Simulation summary

1. SrCaZrTiO6 [I-4]: DFT (PBE) highest zone-center phonon frequency of the computed cell 783.9 1/cm
2. L10 PdPt, neutral palladium vacancy (V(Pd)), Pd-rich chemical potentials, 32 atoms per supercell, biaxial ε∥ = -0.5% in (001): PET-MAD-S 1.6 (machine-learned potential) defect formation enthalpy ΔHf 1.01 eV
3. Cl3Y2 [C2/m], (010) slab, slab thickness = 7.7 Å: DFT (PBE) average nearest-neighbor distance 2.676 Å, film thickness (nucleus to nucleus) 6.309 Å, shortest interatomic distance 2.579 Å
4. chalcopyrite AgGaS2 [I-42d], (110) slab, slab thickness = 14.0 Å: DFT (r2SCAN) CBM depth below vacuum 4.21 eV
5. C4Si5Sn [P1]: DFT (PBE) electronic density of states near the Fermi level (within about 0.4 eV) 0.090 states/eV per atom
6. Be2GaTi3 [P-3m1]: MACE-MPA-0 (machine-learned potential) bulk modulus B0 136 GPa
7. As2Se3 [C2/m], 2D sheet, number of layers: 2: r²SCAN+D3(BJ) CBM depth below vacuum 4.40 eV
8. AsGa2In3P4 [R3m]: DFT (PBEsol) formation energy per atom -0.25 eV per atom